According to transition-state theory on r2SCAN+rVV10, the reaction Ru(EtCp)(NC4H4) → C11H12NRu* + H* (by C-H scission; Ru(EtCp)(NC4H4) = (ethylcyclopentadienyl)(pyrrolyl)ruthenium) at a full inhibitor layer of butanethiol (bound by BuSH → C4H9S* + ½ H2; 5.7 per nm²) on pristine Ru(0001) (1.57 nm² cell, gas at 10 Pa) (remark: not checked against measurements; from a constrained structure, not a true saddle; the final products' energy is unknown; the inhibitors move aside, over an unknown barrier; with estimated vibrations) has a log10 of the net rate per site in s⁻¹ at 150 °C, ignoring competing reactions of -57.0, a log10 of the net rate per site in s⁻¹ at 250 °C, ignoring competing reactions of -46.4 and a log10 of the net rate per site in s⁻¹ at 350 °C, ignoring competing reactions of -39.2.
According to transition-state theory on rev-vdW-DF2//r2SCAN+rVV10, the reaction O-H* + HfCp2Me2 → O-Hf(C5H5)2Me* + CH4 (HfCp2Me2 = bis(cyclopentadienyl)dimethylhafnium) on amorphous SiO2 with a methylated surface, used as a model of SiOCH, having 2.8 Si-CH3 and 1.4 OH per square nanometer (1.45 nm² cell, gas at 10 Pa) (remark: this method missed its lab check on sticking probabilities; one patch of a glass that a learned potential made; the slab may have a lower form) has a log10 of the net rate per site in s⁻¹ at 150 °C, ignoring competing reactions of -0.4, a log10 of the net rate per site in s⁻¹ at 250 °C, ignoring competing reactions of -0.9, a log10 of the net rate per site in s⁻¹ at 350 °C, ignoring competing reactions of -1.2 and a log10 of the net rate per site in s⁻¹ at 450 °C, ignoring competing reactions of -1.4.